Computed values

DFT (PBEsol) gives the (010) Ga2GeSiO7 surface [No. 8] (4.1 Å thick layer) a specific surface energy of 1.42 J/m².
RPBE+D3 gives the (10-10) surface of AgCl [P63mc] (14.5 Å film) (remark: doubtful: it includes the strain energy of another functional's geometry) a specific surface energy of 0.29 J/m².
PET-MAD-S 1.6+D3(BJ) (machine-learned potential) gives the (11-20) surface of GaAl3P3As [R3m] (3.9 Å film) a specific surface energy of 0.87 J/m².
PET-OMat-S (machine-learned potential) predicts that the (11-20) ZnGePAs surface [No. 160] (6.0 Å thick layer) has a specific surface energy of 0.49 J/m².
BKS (force field) predicts that the (001) face of moganite (SiO2) (10.3 Å thick layer) (remark: doubtful) has a specific surface energy of 3.07 J/m². Experiment gives SiO2 (amorphous) a mean surface energy of 0.259 J/m² (296 K, heat of solution).
SevenNet-l3i5 (machine-learned potential) predicts that the (11-20) WSiC2 surface [No. 186] (4.6 Å thick layer) has a specific surface energy of 2.71 J/m².
vdW-DF-C09 gives the (001) surface of NiFe [C2/m] (12.8 Å film) (remark: doubtful: it includes the strain energy of another functional's geometry) a specific surface energy of 3.31 J/m².
DFT (PBE) gives the (010) FeCoB surface [No. 46] (10.1 Å thick layer) a specific surface energy of 3.11 J/m².
PET-OMat-S (machine-learned potential) predicts that the (100) surface of Sc4YN5 [C2/m] (9.4 Å film) has a specific surface energy of 2.66 J/m².
PBE+D3 gives the (11-20) Ca2NF surface [No. 166] (3.5 Å thick layer) (remark: doubtful: it includes the strain energy of another functional's geometry) a specific surface energy of 1.15 J/m².
DFT (PBEsol) gives the (11-20) surface of SiC2 [P-3m1] (4.4 Å film) a specific surface energy of 1.96 J/m².
DFT (PBEsol) gives the (001) surface of La3SiI5 [P-1] (9.1 Å film) a specific surface energy of 0.10 J/m².
DFT-LDA gives the (11-20) TiWC2 surface [No. 166] (6.0 Å thick layer) a specific surface energy of 3.58 J/m².
DFT (PBE) gives the (001) rock salt CsCl surface (10.3 Å thick layer) a specific surface energy of 0.09 J/m².
DFT (PBEsol) gives the (100) TiNbO4 surface [No. 65] (9.9 Å thick layer) a specific surface energy of 0.95 J/m².
r2SCAN meta-GGA gives the (010) In2GaAs3 surface [No. 9] (12.6 Å thick layer) (remark: doubtful: it includes the strain energy of another functional's geometry) a specific surface energy of 0.61 J/m².
DFT-LDA predicts that the (10-10) wurtzite MgO surface (11.5 Å thick layer) (remark: doubtful: it includes the strain energy of another functional's geometry) has a specific surface energy of 1.55 J/m². Experiment gives MgO (Fm-3m) a mean surface energy of 1 J/m² (298 K, in vacuum).
WC gives the (110) surface of L10 AuCu [P4/mmm] (8.1 Å film) (remark: doubtful: it includes the strain energy of another functional's geometry) a specific surface energy of 1.38 J/m².
r2SCAN+D3(BJ)-ATM predicts that the (100) surface of ThGaSi [I-4m2] (6.2 Å film) has a specific surface energy of 1.42 J/m².
MACE-MPA-0 (machine-learned potential) predicts that the (10-10) surface of Hf3Sb2S3 [P-62m] (12.5 Å film) has a specific surface energy of 1.18 J/m².
rigid-ion Morse (force field) gives the (10-10) wurtzite ZnO surface (5.7 Å thick layer) a specific surface energy of 1.21 J/m².
DFT (PBEsol) gives the (010) CdCuGe surface [No. 46] (12.7 Å thick layer) a specific surface energy of 0.78 J/m².
SevenNet-0 (machine-learned potential) predicts that the (110) surface of tetragonal SiS2 [I-42d] (17.1 Å film) has a specific surface energy of 0.52 J/m².
DFT (PBE) predicts that the (100) Ga2AlP3 surface [No. 119] (3.9 Å thick layer) (remark: doubtful: it includes the strain energy of another functional's geometry) has a specific surface energy of 0.63 J/m².